Computed values

| Compound | Space group | Functional | Mean density of states in a window of roughly ±0.4 eV centred on EF [states/eV per atom] | Spin polarization near EF [%] | max. atomic spin moment ms [μB] |
|---|---|---|---|---|---|
| Sn₃VSe₃Te₅ | P3m1 | rev-vdW-DF2 | 0.640 | 16.19 | 1.601 |